Calculated properties

Within r2SCAN+rVV10, C16H16O3 (P-1) is found to have an energy above hull (E_hull) of 347 meV/atom, a cohesive energy E_c of 4.86 eV/atom and a mass per unit volume of 1.35 g cm⁻³.
ScMgPtCu (F-43m) was studied in r²SCAN, where its V/N equals 16.3 A^3/atom.
RhFeSr2O6 (Fm-3m, no. 225) was studied in r2SCAN+U, where its iron 3d occupation number per atom equals 5.7, its normalized first moment of the occupied Fe 3d projected density of states about E_F equals -5.96 eV, its rhodium 4d occupation number per atom equals 6.7, its normalized first moment of the occupied Rh 4d projected density of states about E_F equals -4.45 eV, its oxygen 2p occupation number per atom equals 5.1 and its normalized first moment of the occupied O 2p projected density of states about E_F equals -3.03 eV.
Ti5In2Sb (I4/mmm) was studied in r²SCAN, where its Ti 3d PDOS at E_F (states/eV/Ti atom) equals 1.10, its In 5s PDOS at E_F (states/eV/In atom) equals 0.014, its In 5p PDOS at E_F (states/eV/In atom) equals 0.21, its Sb 5s PDOS at E_F (states/eV/Sb atom) equals 0.003 and its Sb 5p PDOS at E_F (states/eV/Sb atom) equals 0.074.
Within r2SCAN+rVV10, ZnLaTlTe3 (Cmcm, no. 63) is found to have a zinc 3d occupation number per atom of 10, an occupied Zn 3d band centre relative to the VBM of -6.89 eV, a tellurium 5s occupation number per atom of 1.8, an occupied Te 5s band centre relative to the VBM of -10.44 eV, a tellurium 5p occupation number per atom of 4.6 and an occupied Te 5p band centre relative to the VBM of -1.81 eV.
Within r²SCAN, InZn5Ag6 (Cmmm, no. 65) is found to have a Bader partial charge averaged over Ag sites of -0.29 e, a Bader partial charge averaged over Zn sites of 0.28 e and a Bader partial charge averaged over In sites of 0.34 e.
AlYSe3 (Ama2, no. 40) was studied in r2SCAN+rVV10, where its zz component of the Y electric-field-gradient tensor in its principal axis system equals 2.38 ×10²¹ V/m², its quadrupole asymmetry parameter for yttrium equals 0.71, its zz component of the Al electric-field-gradient tensor in its principal axis system equals 1.28 ×10²¹ V/m², its quadrupole asymmetry parameter for aluminum equals 0.57, its Al NQCC (absolute value) equals 4.54 MHz and its highest pure quadrupole resonance frequency of aluminum equals 1.29 MHz.
InCo2Zr2 (Cmmm, no. 65) was studied in r²SCAN, where its maximum spin moment within an atomic sphere equals 1.19 Bohr magnetons.
Within r²SCAN, Sn3Pd2La3 (Cmcm, no. 63) is found to have a 400–700 nm absorption cross section per volume of a sphere in water in the small-particle limit of 16 μm²/μm³ and a 700–1350 nm absorption cross section per volume of a sphere in water in the small-particle limit of 5.7 μm²/μm³.
Pt6Rh2Ni (C2/m, no. 12) was studied in r²SCAN, where its ρλ along the worst axis equals 8.83 ×10⁻¹⁶ Ω m² and its transport spin polarisation equals -8 %.
Within r²SCAN, SnGa7Sr2 (P-4m2, no. 115) is found to have a Sr 4d PDOS at E_F (states/eV/Sr atom) of 0.15, a Ga 4s PDOS at E_F (states/eV/Ga atom) of 0.052, a Ga 4p PDOS at E_F (states/eV/Ga atom) of 0.21, a Sn 5s PDOS at E_F (states/eV/Sn atom) of 0.082 and a Sn 5p PDOS at E_F (states/eV/Sn atom) of 0.18.
Within r2SCAN+U, NpUCl6 (R-3, no. 148) is found to have a m_e* of 26.00 m0.
Bi5GaLa8 (I-4, no. 82) was studied in r2SCAN+rVV10, where its average atomic basin volume of lanthanum from Bader analysis equals 26.6 Å³, its average atomic basin volume of gallium from Bader analysis equals 36.9 Å³ and its average atomic basin volume of bismuth from Bader analysis equals 43.9 Å³.
Within r²SCAN, Sn2AuZr (P4/nmm, no. 129) is found to have a V/N of 21.5 A^3/atom.
Within r2SCAN+U+rVV10, CrTlCs2I6 (Fm-3m, no. 225) is found to have a V/N of 42.8 A^3/atom.
Within r²SCAN, Pd2RhSc (P4/mmm, no. 123) is found to have a minimum Pd–Pd interatomic distance of 2.78 Å and a d_NN(Sc–Rh) of 2.78 Å.
Ga3RhNb2 (P63/mmc, no. 194) was studied in r²SCAN, where its plasma energy ħω_p equals 3.08 eV, its Fermi-surface rms average of v_F equals 3.49 ×10⁵ m/s, its ρ·λ equals 19.7 ×10⁻¹⁶ Ω m², its lowest Drude plasma frequency equals 2.89 eV, its largest principal value of ω_p equals 3.42 eV and its ρλ product along the best axis equals 15.2 ×10⁻¹⁶ Ω m².
TaPuN3 (Pnma, no. 62) was studied in r²SCAN, where its absolute local spin moment on Pu including SOC equals 3.43 Bohr magnetons.
Within r²SCAN, V4C2As (Pnma, no. 62) is found to have a Bader partial charge averaged over V sites of 1.23 e, a Bader partial charge averaged over C sites of -1.83 e and a Bader partial charge averaged over As sites of -1.25 e.
Ni2FeV3(PO4)6 (P1) was studied in r2SCAN+U, where its nickel 3d occupation number per atom equals 8.2, its occupied Ni 3d band centre relative to the VBM equals -4.52 eV, its iron 3d occupation number per atom equals 5.6, its occupied Fe 3d band centre relative to the VBM equals -7.21 eV, its vanadium 3d occupation number per atom equals 3.0 and its occupied V 3d band centre relative to the VBM equals -3.85 eV.
langbeinite-type Zr2Ba2Si3O12 was studied in r²SCAN, where its theoretical minimum direct energy gap equals 5.09 eV.
Within r2SCAN+rVV10, PbAcO2Br (I4mm) is found to have a C11 of 101 GPa, a C12 of 46.4 GPa, a C13 of 20.1 GPa, a C33 of 33.5 GPa, a C44 of 19.0 GPa and a C66 of 47.9 GPa.
WCu2O5 (C2/m, no. 12) was studied in r²SCAN, where its zz component of the W electric-field-gradient tensor in its principal axis system equals -7.80 ×10²¹ V/m² and its quadrupole asymmetry parameter for tungsten equals 0.23.
Within r²SCAN, NbNiP2 (P63/mmc) is found to have a theoretical bandgap energy of 0.00 eV.
MoPbKF6 (P-31c, no. 163) was studied in r2SCAN+U, where its absolute local spin moment on Mo including SOC equals 1.76 Bohr magnetons and its total m_s (with SOC) equals 2.99 μB per formula unit.
Within HSE06, Bi4Ni3La3 (I-43d, no. 220) is found to have a theoretical bandgap energy of 0.00 eV.
Within r2SCAN+U, MoInBa2O6 (I4/mmm, no. 139) is found to have an energy separation to the next valence band of the same spin of 1.45 eV.
SnCuPd2 (Pmma, no. 51) was studied in r²SCAN, where its enthalpy of formation equals -0.32 eV/atom.
LiSnS2 (R-3m) was studied in r²SCAN, where its ρλ along the worst axis equals 23.7 ×10⁻¹⁶ Ω m².
LaNiCuAl5 (Imm2) was studied in r²SCAN, where its R(450 nm) equals 59 %, its R(550 nm) equals 62 %, its R(633 nm) equals 60 % and its R(650 nm) equals 60 %.
Pu3MnNa4Se8 (R-3m, no. 166) was studied in r2SCAN+rVV10, where its DOS at E_F equals 0.55 per eV per atom.
Within r2SCAN+U, UNiBa2O6 (Fm-3m, no. 225) is found to have a C11 of 196 GPa, a C12 of 89.8 GPa and a C44 of 63.2 GPa.